Computed values

HSE06 predicts that a (110)-oriented surface of AgSn4Se5 (silver tin selenide) (space group I4/m) (19.6 Å slab) (remark: doubtful: it includes the strain energy of another functional's geometry) has a γ_surf of 0.22 J/m2. PBEsol predicts that CZGeS (Cu2ZnGeS4) (space group C2) has an atomic volume of 18.2 Å³ per atom. ωB97X predicts that Ag_Pt in cooperite (platinous sulfide) (1/16 substitution) (remark: doubtful) has a theoretical largest gap near E_F of 4.566 eV, a theoretical gap between the highest occupied and lowest unoccupied levels of 4.566 eV and a total magnetization of the cell of 0.999 Bohr magnetons. When undoped PtS (tetragonal, B17, P42/mmc) is measured, the optical gap is 0.8 eV (polycrystal). HSE06 predicts that a (100)-oriented surface of SrCa2Ga2 intermetallic (space group I4/mmm) (12.1 Å slab) (remark: doubtful: it includes the strain energy of another functional's geometry) has a γ_surf of 0.54 J/m2. HSE06 gives P_O (next to 1 Nb) in indium orthoniobate (InNbO4) (space group P2/c) (1/16 substitution) a theoretical largest gap near E_F of 2.048 eV, a theoretical gap between the highest occupied and lowest unoccupied levels of 2.048 eV, a total magnetization of the cell of 1 Bohr magnetons and a maximum spin magnetic moment on a single atom of 0.496 Bohr magnetons. BEEF-vdW predicts that CaMgAg2Au3 intermetallic (space group C2) has a DOS within ~0.4 eV of E_F of 0.322 states/eV per atom and a ΔE_mix vs. I-4m2 CaMgAg5 and I-4m2 CaMgAu5 of -44.13 meV atom⁻¹. r2SCAN+SOC predicts that neutral V_In (next to 2 As and 2 P) in In4NP2As (space group Pmm2) (pure-element reservoirs, 32-atom supercell) (remark: doubtful: it includes the strain energy of another functional's geometry) has an energy of formation of 3.84 eV. HSE06 predicts that YMnNiGe2 (yttrium manganese nickel germanide) (space group I-4m2) has a theoretical energy gap of 0.00 eV.